DFT results

According to WC, TaIrCoCu (space group F-43m) has a DOS near EF (about ±0.2 eV) of 0.366 states/eV per atom and a mean carrier speed at the Fermi energy of 3.248 10⁵ m/s.
At the TASK level, trigonal Mn6CAs2 (space group P-31m, trigonal) (external pressure of 10 GPa) shows a DOS near EF (about ±0.2 eV) of 0.635 states/eV per atom, a spin polarization P close to the Fermi level of -19.05 % and a maximum spin magnetic moment on a single atom of 2.930 Bohr magnetons.
At the MGGAC level, Co2AlSn2 (space group P-3m1) (+1% biaxial strain in the (10-10) plane) shows a DOS near EF (about ±0.2 eV) of 0.332 states/eV per atom.
At the PBEsol level, ScNiGa (space group P-62m) (+3% uniaxial strain along [1-100]) shows a DOS near EF (about ±0.2 eV) of 0.763 states/eV per atom and an axial stress under uniaxial loading (tensile positive) of 3.273 GPa.
According to PBEsol, Zr4PSe5 (space group C2/m) (+1.6% biaxial strain in the (001) plane) has a DOS near EF (about ±0.2 eV) of 0.349 states/eV per atom, a total energy per atom referenced to zero strain of 5.509 meV atom⁻¹ and a mean in-plane stress (negative in compression) of 2.431 GPa.
According to PBEsol, HgO (space group I4/mmm) has a DOS near EF (about ±0.2 eV) of 0.376 states/eV per atom and a mean carrier speed at the Fermi energy of 3.224 10⁵ m/s.
At the optB86b-vdW level, monoclinic ReSnS4 (space group C2/m, monoclinic) (external pressure of 2 GPa) shows a DOS near EF (about ±0.2 eV) of 0.639 states/eV per atom and a maximum spin magnetic moment on a single atom of 0.000 Bohr magnetons.
At the r2SCAN+rVV10 level, orthorhombic InCr2MoB4 (space group Pmmm, orthorhombic) shows a DOS near EF (about ±0.2 eV) of 0.484 states/eV per atom.